First-principles data

Calculations on an isolated slab with 8 metal-atom layers built from bulk ferroelectric Pca21 ZrO$_{2}$ in the (101) orientation (polar axis [001], adsorbed species: OH⁻ (positive face) and H⁺ (negative face), 2 each per 37 Å²) with r2SCAN+rVV10 (remark: not checked against measurements; it may have no barrier to the lower form; sensitive to the arrangement of H; only metastable; the k-mesh can miss a band edge) yield an ionisation energy of the positively polarised face of 5.69 eV, an IE of the P⁻ face of 5.45 eV, an EA (positive polar face) of 1.72 eV, a depth of the conduction band minimum below the vacuum level of the negative polar face of 1.48 eV and a computed bandgap (counting any surface states) of 4.0 eV. With r2SCAN+rVV10, we obtain for an isolated slab with 12 metal-atom layers built from bulk ferroelectric Pca21 HfO$_{2}$ in the (101) orientation (c as the polar axis, unpassivated) (remark: the same calculation in HSE06 missed its lab check; it may have no barrier to the lower form; only metastable; the k-mesh can miss a band edge) an ionisation potential from the bulk valence band maximum at the positively polarised face of 4.69 eV and an ionisation energy from the bulk band edge (polarisation's negative face) of 8.79 eV. Calculations on a free-standing rock-salt (Fm-3m) AlN(110) slab with 16 cation layers (bare surfaces) with one-shot HSE06 on r2SCAN+rVV10 orbitals and geometries (remark: this method missed its lab check; the k-mesh can miss a band edge) yield a mean bulk-based ionization potential (IP) of the top and bottom surfaces of 6.11 eV. Calculations on an unsupported ($\bar{2}$01) thin film of β-phase (C2/m) Ga$_{2}$O$_{3}$ with a thickness of 6 cation layers (indexing cell 12.2 × 3.0 × 5.8 Å, surface cell 2×1, NH$_{3}$ coverage per face: 2 per 45 Å²) with r2SCAN+rVV10 (remark: the same calculation in HSE06 missed its lab check; sensitive to the arrangement of H; the k-mesh can miss a band edge) yield a mean bulk-based ionization potential (IP) of the top and bottom surfaces of 4.62 eV. With r2SCAN+rVV10, we obtain for an isolated slab with 4 metal-atom layers built from bulk ferroelectric Pca21 Hf$_{0.5}$Zr$_{0.5}$O$_{2}$ in the (101) orientation (polarization along the c axis, alternating Hf/Zr layers, per 37 Å² surface cell: 3 adsorbed H$_{2}$O per side, 1 H⁺ moved from the positive to the negative side) (remark: not checked against measurements; sensitive to the arrangement of H; the k-mesh can miss a band edge) an ionisation energy of the positively polarised face of 6.89 eV, an IE of the P⁻ face of 5.77 eV, an EA (positive polar face) of 2.22 eV, a depth of the conduction band minimum below the vacuum level of the negative polar face of 1.10 eV and a computed bandgap (counting any surface states) of 4.7 eV. With HSE06 on r2SCAN+rVV10 geometries, we obtain for a self-supporting (101)-cut sheet of tetragonal anatase (I41/amd) TiO$_{2}$ made up of 4 layers of cations (relaxed in-plane lattice parameters, as-cut surface areas, clean surfaces) (remark: this method missed its lab check; the k-mesh can miss a band edge) a mean bulk-based ionization potential (IP) of the top and bottom surfaces of 8.42 eV. Calculations on an unsupported 5-cation-layer slab model of the (111) surface of cubic fluorite CeO$_{2}$ (Fm-3m) (after adsorption of 7 H$_{2}$O per 51 Å² on each of the two surfaces) with r2SCAN+rVV10 (remark: the same calculation in HSE06 missed its lab check; some molecules are loosely bound and turn easily; sensitive to the arrangement of H; the k-mesh can miss a band edge) yield a mean bulk-based ionization potential (IP) of the top and bottom surfaces of 5.99 eV. Calculations on free-standing wz-ZnO(11$\bar{2}$0) (bulk space group P6_3mc, thickness of 10 cation layers) (after adsorption of 2 H$_{2}$O per 29 Å² on each of the two surfaces) with r2SCAN+rVV10 (remark: not checked against measurements; sensitive to the arrangement of H; the k-mesh can miss a band edge) yield an ionisation potential referenced to the higher of the two faces' vacuum levels of 5.75 eV, an ionisation potential referenced to the lower of the two faces' vacuum levels of 5.73 eV, an E$_{EA}$ on the high-vacuum-level side of the film of 4.17 eV, a lower-vacuum-level-side electron affinity of 4.15 eV and a computed bandgap (counting any surface states) of 1.6 eV.